a mean-field microkinetic model on rev-vdW-DF2 (worse than guessing on published processes) predicts that thermal ALD of CuAl on Al/Cu-terminated η2-CuAl(001) (axes b < c < a) from Cu(P(CH3)3)Cp, then Al(N(CH3)2)3, then H2 (doses: 10 Pa for 2 s then 100 Pa for 10 s then 100 Pa for 10 s, with 5 s purges) (remark: this model missed its lab check; the precursor already loosens a ligand as it lands; the model has no sink for the precursor's carbon, so any that stays limits growth; by-products leave only because the model's crowding weakens their binding; unlimited, CVD-like growth from an endless supply of gas, off the film's composition, with solid C favoured; the amount may depend on the film's assumed reach; the co-reactant alone keeps depositing its own metal) has a net GPC (Al, 400 °C) of 5.6e+06 atoms/nm² and a net GPC (Cu, 400 °C) of 30 atoms/nm².
a mean-field microkinetic model on rev-vdW-DF2 (worse than guessing on published processes) predicts that thermal ALD of Ni2Al3 on Al-terminated Ni2Al3(10-11) from NiCp(NO), then Al(CH3)2Cl, then H2 (doses: 10 Pa for 2 s then 100 Pa for 10 s then 100 Pa for 10 s, with 5 s purges) (remark: this model missed its lab check; growth from the precursor alone may be false; the model has no sink for the precursor's carbon, so any that stays limits growth; saturation is unsure, as dense layers rebuild the surface; no growth of Ni2Al3, with solid C favoured; that may be false, as this functional puts deposition too far uphill) has a net GPC (Al, 200 °C) of 0.00 atoms/nm² and a net GPC (Ni, 200 °C) of 0.0054 atoms/nm².